Simulation summary

r²SCAN gives La4YS4Cl in C2/m a shear modulus of elasticity of 35 GPa and an elastic modulus (E) of 92 GPa.
r2SCAN+rVV10 gives Na3Ni10O20 in P2/m a shear modulus of elasticity of 44 GPa and an elastic modulus (E) of 110 GPa.
r2SCAN+rVV10 gives europium carbodiimide in Pnma a shear modulus of elasticity of 15 GPa and an elastic modulus (E) of 41 GPa.
r²SCAN gives Pt7Sb in Fm-3m a shear modulus of elasticity of 33 GPa and an elastic modulus (E) of 95 GPa.
r2SCAN+rVV10 predicts that Tl2ZnBr4 in P21/m has a shear modulus of elasticity of 5 GPa and an elastic modulus (E) of 15 GPa.
PBE predicts that Y3Mg13 in Im-3m has a shear modulus of elasticity of 16 GPa and an elastic modulus (E) of 43 GPa.
r²SCAN predicts that HfNbBe2B2 in P6_3/mmc has a shear modulus of elasticity of 200.7 GPa and an elastic modulus (E) of 457 GPa.
r²SCAN gives manganese tetraboride in Pnnm a shear modulus of elasticity of 263.3 GPa and an elastic modulus (E) of 601 GPa.
r²SCAN gives HfCuSi in Pnma a shear modulus of elasticity of 94.3 GPa and an elastic modulus (E) of 238 GPa.
r2SCAN+rVV10 predicts that CsKPt in P6_3/mmc has a shear modulus of elasticity of 11 GPa and an elastic modulus (E) of 28 GPa.
r²SCAN gives L12 YTl3 a shear modulus of elasticity of 17.1 GPa and an elastic modulus (E) of 46 GPa.
r2SCAN+rVV10 gives Rb3CuAu2S3 in P2_1/m a shear modulus of elasticity of 5.5 GPa and an elastic modulus (E) of 14.6 GPa.